Calculated properties

Q: What does r2SCAN meta-GGA give for Sc_Cu in CaCu2O3 [Pmmn] (12.5% Sc-doped)?
A: The near-Fermi-level density of states (DOS, window half-width ≈ 0.4 eV) is 0.289 states/eV per atom.

Q: What does PET-OMAD-S (machine-learned potential) give for Ag2AlGaSe4 [Pc]?
A: The E_f is -0.5 eV per atom.

Task: estimate the SevenNet-l3i5 (machine-learned potential) result for neutral Va_O (site 5 of 7) in Cd2P2O7 [P-1] (44-atom simulation cell, with respect to the elemental phases).
Answer: formation energy 4.3 eV

Q: What does HSE06 hybrid DFT give for the (101) face of ordered Ta0.5Nb0.5C [I4_1/amd] (film thickness 4.0 Å)?
A: The near-Fermi-level density of states (DOS, window half-width ≈ 0.2 eV) is 0.236 states/eV per atom.

Q: What does r2SCAN meta-GGA give for the (110) face of Mg3ZrPt2 [Pmc2_1] (film thickness 3.7 Å)?
A: The workfunction is 3.8 eV.

Q: What does optB88-vdW give for neutral Va_In (site 3 of 5) in ordered InP0.5As0.5 [Pmm2] (32-atom simulation cell, with respect to the elemental phases) (remark: doubtful: it includes the strain energy of another functional's geometry)?
A: The formation energy is 2.9 eV.

Task: estimate the GGA-PBEsol result for Ru3Co3Ni2 [Pmm2].
Answer: atomic volume 12 Å³ per atom

Task: estimate the rMS-RPBEl result for an isolated sheet of OsO2Cl2 [I4/mmm] (1 monolayer) (remark: doubtful).
Answer: workfunction 7.0 eV